Computed values

melt-quenched amorphous InGaZnO$_4$ (quench rate 3 K/ps), O atom (bonded to 1 In, 1 Ga and 2 Zn at 1.98 to 2.23 Å), defect-free, quenched sample 1
functional: r2SCAN
remark: such values missed their lab check; a learned potential made the glass
quadrupole coupling C_Q of ¹⁷O: -2.29 MHz
field-gradient asymmetry η: 0.53